otherwise H-saturated Si(001)(2×1), reaction Ge2H6(g) → Ge2H5* + H* (dissociative adsorption) at the two atoms of one dimer (bare Si and bare Si), 2.36 nm² cell by RPBE//r2SCAN+rVV10 (remark: not checked against measurements) => E_ads of the unreacted molecule (negative = bound) 0.09 eV, E(product) − E(separated reactants) -1.80 eV
amorphous SiO2 with 4.1 × 10¹⁴ Si-CH3 groups/cm², etch step (*O)3Si(CH3) + H2O(g) → (*O)2Si(CH3)(OH) + *OH (H2O breaking the Si-O back bond), at the Si that starts bonded to O at 1.62, O at 1.64, O at 1.67 and C at 1.85 Å, whose 1.62 Å bond breaks, 1.45 nm² cell by RPBE//r2SCAN+rVV10 (remark: not checked against measurements; one patch of a glass that a learned potential made; one site of one small amorphous model) => adsorption energy ΔE_ads of the unreacted species (more negative = more strongly bound) -0.05 eV, E(product) − E(separated reactants) at the best site found -1.46 eV